MgCoNi2C (P4/mmm, tetragonal) by HSE → density of states N(E) averaged over approximately EF ± 0.2 eV 0.326 states/eV per atom
Cu2ZrP2 (P-3m1, trigonal), lattice fixed to that of Cu2ZrAs2 by HSE → density of states N(E) averaged over approximately EF ± 0.2 eV 0.086 states/eV per atom
Si3CGe2 (I-4m2, tetragonal), -2.4% strain applied along the [110] axis by r2SCAN+rVV10 → density of states N(E) averaged over approximately EF ± 0.2 eV 0.050 states/eV per atom, energy difference ΔE with respect to the unstrained lattice 4.612 meV atom⁻¹, σ_uniaxial (tensile > 0) -3.536 GPa
Nb3PtN (Pmmm, orthorhombic) by r²SCAN → density of states N(E) averaged over approximately EF ± 0.2 eV 0.720 states/eV per atom